Simulation summary

compound	space group	system	functional	ΔH relative to the diamond-cubic phase [meV atom⁻¹]
Ge	R-3, No. 148	at 8 gigapascals	CHGNet 0.3.0 (machine-learned potential)	-107.8